Calculated properties

Formula  Space group  Case  Functional  Remark  Result  lab value
AcHO  R-3m, rhombohedral  -  r²SCAN  -  ρ<sub>calc</sub> 7.62 g/cc; energy relative to competing phases -62 meV/atom; cohesion energy 5.26 eV per atom  -
KLi<sub>2</sub>Ni<sub>2</sub>N<sub>2</sub>  Cmmm, orthorhombic  -  r²SCAN+rVV10  -  net magnetization 0.00 μ_B/atom  -
Ba2SrI6  I4/mmm  -  r²SCAN+rVV10  -  net magnetization 0.00 μ_B/atom  -
tetragonal TmPd4Al intermetallic  I4/mmm  element: Al  r²SCAN, with a core hole  -  average Al 2p3/2 binding energy (core-hole method) 72.64 eV; range of Al 2p3/2 core-level binding energies across sites 0.00 eV  -
Mg2TlGa  Fm-3m  -  GGA-PBEsol  -  net magnetization 0.00 μ_B/atom  -
NbCl<sub>3</sub> (niobium(III) chloride)  P-62m, hexagonal  -  rev-vdW-DF2  -  average volume per atom 24.8 Å³ per atom  -
CeThN2Te  Cmmm  -  HSE  -  computed E<sub>g</sub> (direct) 1.62 eV  -
Mg2NiH4  I41/a  -  r²SCAN  -  computed E<sub>g</sub> (direct) 1.60 eV  Mg2NiH4 (low-temperature monoclinic, C2/c): band gap 1.68 eV (powder, resistivity and reflection)
NaYI4  P2/m  -  r²SCAN  or more  electron effective mass in the heaviest direction 50 m_0  -
RbNaO  P4/nmm, tetragonal  -  r²SCAN+rVV10  -  average volume per atom 17.4 Å³ per atom  -
NaOH<sub>3</sub>S  Cc, monoclinic  -  a learned potential, on a structure that the potential relaxed and DFT didn't  -  mean atomic volume of the structure optimised with a machine-learned potential and not with DFT 14.69 Å³ per atom; energy of formation ΔE<sub>f</sub> from a machine-learned interatomic potential at the geometry optimized with that potential rather than DFT -0.976 eV per atom; MLIP energy above competing phases (MLIP-relaxed structure, no DFT relaxation) -1 meV/atom  -
TaI<sub>2</sub>Cl<sub>2</sub>  Immm, orthorhombic  -  r²SCAN+rVV10  -  computed energy band gap 1.35 eV  -
Ti2CSb  P63/mmc  -  r²SCAN  -  plasma energy ħω_p (r2SCAN) 4.89 eV; 300 K resistivity of 8-nm-wide square nanowires calculated with the r²SCAN functional 31.0 μΩ cm; electrical resistivity due to phonon scattering at 77 K, calculated with Ziman's formula and the r2SCAN functional 3.70 μΩ cm; temperature coefficient of the phonon-limited resistivity at 300 K in r2SCAN 0.393 % per K; r2SCAN Drude scattering time τ at 300 K 7.5 fs; ρ<sub>max</sub>/ρ<sub>min</sub> over crystal directions 2.07  -
LiGaSn  P-6m2, hexagonal  -  r²SCAN  -  average volume per atom 20.9 Å³ per atom  -
ordered Sn<sub>0.5</sub>Ge<sub>0.5</sub>S  Pmc2<sub>1</sub>, orthorhombic  -  HSE  -  heat of formation -0.33 eV per atom  -
Ba<sub>2</sub>Mo<sub>3</sub>As<sub>3</sub>  P-6m2, hexagonal  -  r²SCAN+rVV10  -  average volume per atom 23.9 Å³ per atom  -
Nb3Ru5  Cmmm  -  GGA-PBE  -  average volume per atom 15.4 Å³ per atom  -
K3RhCl6  P21/c  -  r²SCAN+rVV10  -  average volume per atom 26.8 Å³ per atom  -
SbSeI (antimony selenide iodide)  Pnma, orthorhombic  -  an optimally tuned hybrid (PBE-based, with a spin-orbit correction)  -  computed direct–fundamental bandgap difference (optimally tuned hybrid functional) 0.07 eV  -
LiPdZn<sub>2</sub>  Fm-3m, cubic  -  r²SCAN  -  phonon-limited resistivity at 300 K along the most conductive direction (r2SCAN) 6.48 μΩ cm; maximum-to-minimum directional resistivity ratio from the r²SCAN functional 1; electrical resistivity due to phonon scattering at 77 K, calculated with Ziman's formula and the r2SCAN functional 1.22 μΩ cm; temperature coefficient of the phonon-limited resistivity at 300 K in r2SCAN 0.36 % per K; electron mean free time in the Drude model at 300 K 10.3 fs; plasma energy ħω_p (r2SCAN) 8.56 eV  -
Tl<sub>2</sub>SbF<sub>5</sub>  P4mm, tetragonal  -  r²SCAN, static, by perturbation theory  -  powder-averaged static SHG coefficient 2.13 pm/V; largest zero-frequency second-harmonic coefficient d for co-polarized fields 2.49 pm/V  -
CH<sub>2</sub>N<sub>2</sub>  Fdd2, orthorhombic  -  HSE  -  computed E<sub>g</sub> (direct) 7.01 eV  -
Cs<sub>2</sub>KCa<sub>2</sub>F<sub>7</sub>  I4/mmm, tetragonal  -  HSE  -  heat of formation -3.42 eV per atom  -
hexagonal barium dibromide  -  temperature: 300  r²SCAN+rVV10  -  phonon thermal conductivity κ<sub>ph</sub> in the direction where it is highest, from the Boltzmann equation with r2SCAN at 300 K 0.71 W/m·K; κ<sub>L</sub> (avg., isotopically pure, 300 K, r2SCAN-BTE) 0.60 W/m·K; 4ph scattering rate Γ<sub>4ph</sub> normalised by the total rate for heat-carrying modes at 300 K (BTE with r2SCAN force constants) 17 %; thermal-conductivity-weighted median phonon mean free path at 300 K from r2SCAN BTE calculations 4.6 nm  -